Computed values

monoclinic HfWV2S8 (space group P2/m) by revPBE -> density of states within about 0.4 eV of the Fermi level 0.648 states/eV per atom
thiospinel CuTi2S4, +2% biaxial strain in the (001) plane by DFT-LDA (remark: doubtful) -> density of states within about 0.4 eV of the Fermi level 0.454 states/eV per atom
tetragonal BaPbNb2O6 (space group P4/mmm), P4/mmm order with 33% unlike pairs by r2SCAN meta-GGA -> density of states within about 0.4 eV of the Fermi level 0.287 states/eV per atom, energy relative to the Fm-3m order 2.193 meV/atom
hexagonal Ge5C (space group P-62m), -1% biaxial strain in the (0001) plane by DFT-LDA -> density of states within about 0.4 eV of the Fermi level 0.061 states/eV per atom
hexagonal Zr2Fe3Ga (space group P6_3/mmc) by DFT-LDA -> density of states within about 0.4 eV of the Fermi level 0.781 states/eV per atom, spin polarisation near the Fermi level 1.04 %, largest spin moment on one atom 1.364 μB
trigonal Ba3CoTa2O9 (space group P-3m1) by WC -> density of states within about 0.4 eV of the Fermi level 0.236 states/eV per atom, spin polarisation near the Fermi level -99.83 %, largest spin moment on one atom 2.603 μB
orthorhombic Pb3Si5Ge8 (space group Pmm2), on the lattice of Sn3Si5Ge8 by r2SCAN meta-GGA -> density of states within about 0.4 eV of the Fermi level 0.091 states/eV per atom
monoclinic HfTaC2 (space group Pm) by vdW-DF-cx -> density of states within about 0.4 eV of the Fermi level 0.252 states/eV per atom
ZrCo6Ge3Si3 (space group P-6m2) by DFT (PBEsol) -> density of states within about 0.4 eV of the Fermi level 0.683 states/eV per atom
trigonal Ti3Mo3C2N4 (space group P3m1), on the lattice of Hf3Mo3C2N4 by optB86b-vdW -> density of states within about 0.4 eV of the Fermi level 0.512 states/eV per atom
orthorhombic VCoSi (space group Pnma) by DFT-LDA -> density of states within about 0.4 eV of the Fermi level 0.807 states/eV per atom
Ti7NiSi8 (space group Pm) by DFT (PBE) -> density of states within about 0.4 eV of the Fermi level 0.576 states/eV per atom
V4SSeTe6 (space group P3m1) by DFT (PBEsol) -> density of states within about 0.4 eV of the Fermi level 0.579 states/eV per atom, spin polarisation near the Fermi level -17.01 %, largest spin moment on one atom 1.228 μB
orthorhombic V2Se5 (space group Pbam) by DFT (PBE) -> density of states within about 0.4 eV of the Fermi level 0.689 states/eV per atom
trigonal Sn6S (space group P-31c), +0.5% biaxial strain in the (0001) plane by rev-vdW-DF2 -> density of states within about 0.4 eV of the Fermi level 0.519 states/eV per atom, mean in-plane stress, positive in tension 0.404 GPa
rhombohedral Bi by DFT-LDA (remark: doubtful) -> density of states within about 0.4 eV of the Fermi level 0.168 states/eV per atom
hexagonal TiMo2N3 (space group P-6m2) by DFT (PBEsol) -> density of states within about 0.4 eV of the Fermi level 0.444 states/eV per atom
tetragonal InAuO (space group P-42m) by rev-vdW-DF2 -> density of states within about 0.4 eV of the Fermi level 0.215 states/eV per atom
monoclinic ZrNbRu2Si2 (space group Pm), at 4 GPa by vdW-DF-C09 -> density of states within about 0.4 eV of the Fermi level 0.616 states/eV per atom
orthorhombic Mo3WSi8 (space group Immm), +1.5% biaxial strain in the (010) plane by r2SCAN meta-GGA -> density of states within about 0.4 eV of the Fermi level 0.092 states/eV per atom, energy relative to the unstrained cell 9.051 meV/atom, mean in-plane stress, positive in tension 7.199 GPa
TiMo2SiC4 (space group P3m1), P3m1 order with 10% unlike pairs by optB86b-vdW -> density of states within about 0.4 eV of the Fermi level 0.471 states/eV per atom
trigonal TaWAl10 (space group P312), +2.4% uniaxial strain along [11-20] by LAK (remark: doubtful) -> density of states within about 0.4 eV of the Fermi level 0.261 states/eV per atom
monoclinic Pt2SSe3 (space group Pm) by DFT (PBE) (remark: doubtful) -> density of states within about 0.4 eV of the Fermi level 0.225 states/eV per atom
cubic CuAlCr4S8 (space group F-43m) by DFT (PBE) (remark: doubtful) -> density of states within about 0.4 eV of the Fermi level 0.086 states/eV per atom, spin polarisation near the Fermi level 32.23 %